crystal, symmetry, case, method, remark, result
ZnSe, -, "copper incorporated on the zinc sublattice, net magnetization 1 μB (q = 0), 0 μB (q = -1)", HISS + one-dimensional multiphonon theory with HSE06 coupling, "from an extrapolated curve; other routes probably dominate; such values missed their lab check badly, and real capture can be far faster", "direct multiphonon-emission cross section for valence-band hole capture at 300 K, q = -1 1.5e-17 cm²"
F at the Cu/TiN coincidence phase boundary with (111) planes facing each other and Ti-terminated TiN, -, "one impurity atom per 0.66 nm², near-coincidence match of 4:3 surface cells, in-plane rotation 30°, misfit accommodated by straining TiN -2.4% and -2.4%", r2SCAN, "this method missed its lab check; an idealized interface, with no sites tried inside the TiN; the conductor would break within itself first", "Rice-Wang strengthening energy per solute atom (positive = strengthening, negative = embrittling), solute remaining on the TiN surface -3.11 eV; change in interfacial work of separation ΔW_sep per area, solute on the TiN side after fracture -0.75 J m⁻²"
first transition state in the aqueous cleavage of the Si-C bond of Si(OH)3-CH3 (a cluster model of a low-k organosilicate) by water, -, "6 further explicit waters, in pure water, dissociative path; at this point: Si-C breaks and 3 H transfers", ωB97M-V/SMD//B3LYP-D4, -, Wiberg bond index of the Si–C bond to the leaving group 0.43; central Si atomic charge (IAO) 1.85 e; leaving-carbon IAO charge -0.92 e
"reaction H2* → 2 H* on CH3-precovered (8.9 nm⁻²), Al/Rh-terminated RhAl(110)", -, 1.01 nm² of surface per periodic cell, RPBE//rev-vdW-DF2, getting through the layer probably has a higher barrier, "E_a from the adsorbed reactant 0.39 eV; E_a,rev (from separately adsorbed products) 0.35 eV; transition-state energy relative to the gas-phase reactant 0.41 eV"
a Ga dangling bond (backed by three N) near the interface of SiO2 on the polar faces of Al0.25Ga0.75N, -, "0.6 Å into the Al0.25Ga0.75N from interface 1, the metal face, (0001), of Al0.25Ga0.75N against SiO2, total charge 0, reaction: among the atoms of Ga-H + H2O, a step that breaks Ga-H and O-H and forms Ga-O and H-H", r2SCAN, "one path at one site in one model; a more direct path may be much lower; only H's modes are counted, with one too many at the saddle; not checked against measurements", "zero-point energy contribution to the forward reaction barrier for hydrogen (¹H) -0.063 eV; ΔZPE of the forward barrier for D -0.044 eV; ZPVE correction to the reverse reaction barrier with H 0.008 eV; zero-point correction to the reverse barrier with deuterium 0.006 eV; ZPE(final state) − ZPE(initial state), H isotope -0.071 eV; ZPE correction to ΔE_rxn with D in place of H -0.050 eV"
α-cristobalite SiO2(101) with 4.9 single silanols per nm², -, "band of the bend of OH bonded to Hf and Si (one mode per cell) at the reacting site before the step O-HfBr3* + NH3 → O-HfBr2(NH2)* + HBr (earlier: HfBr4 binds at O-H and loses Br as HBr), 1.6 nm² cell", HSE06-D3(BJ), not checked against measurements, IR intensity per cell with the field normal to the surface 120 km/mol
MgO, -, "gallium incorporated on the magnesium sublattice adjacent to an interstitial hydrogen atom, charge state 0", r2SCAN, "such values missed their lab check, which had only other elements", "initial-state Mg 2p BE shift vs. the perfect crystal (avg. of 3 atoms, 2.6 Å from defect center) 0.15 eV; defect-induced change in the 2p binding energy of one magnesium atom 3.0 Å from the center of the defect (initial-state model, relative to the perfect crystal) -0.04 eV; initial-state Mg 2p BE shift vs. the perfect crystal (avg. of 3 atoms, 3.4 Å from defect center) 0.25 eV; initial-state Mg 2p BE shift vs. the perfect crystal (avg. of 2 atoms, 4.0 Å from defect center) -0.51 eV"
AlN, -, "potassium incorporated on the aluminum sublattice, charge -1, spin 1/2, about Cs symmetry, nucleus: K with 5 N at 2.29 to 3.10 Å, part of the defect, 2.29 Å from the atom with the most spin", HSE06, -, eQV_zz/h for the potassium-39 nucleus 5.39 MHz; nuclear quadrupole coupling asymmetry η 0.25; atomic spin population (Voronoi partitioning) 0.049 electrons; s-orbital spin population in the atom's PAW sphere 0.001 electrons; integrated p spin density inside the atomic PAW sphere 0.026 electrons; d-projected spin magnetization within the atom's PAW sphere 0.011 electrons
transition state of the gas-phase ligand exchange VOCl3 + Al(N(CH3)2)3 → VO(N(CH3)2)Cl2 + Al(N(CH3)2)2Cl, -, "singlet pathway, elementary step 1 of 2", ωB97X-D3(BJ), -, imaginary frequency magnitude 70 cm^-1; Hirshfeld fragment charge (first reactant) -0.17 e
1T-HfS2, P-3m1, gold incorporated on the hafnium sublattice, r²SCAN+rVV10 with HSE06 band edges, a charge may not be stable; a lower state may be missing; a further charge may be stable, lowest charge state that is stable -3 e
the reaction Ir(hfac)(CO)2* → Ir(CF3C(O)CC(CF3)O)(CO)2* + H* on Ir(211) precovered with 7.7 NH per nm², -, "1.82 nm² cell, hfac: hexafluoroacetylacetonate", RPBE//rev-vdW-DF2, "the barrier may be far too high, as the path may not begin at the reactant's lowest pose", transition-state energy relative to the gas-phase reactant 3.17 eV
N2H4 on Si(111) terminated by one Cl atom per surface Si atom, -, "adsorbed as the whole molecule, 0.87 per square nanometre", ωB97M-V//r²SCAN+rVV10, not checked against measurements, E_ads (negative for stable adsorption) -0.21 eV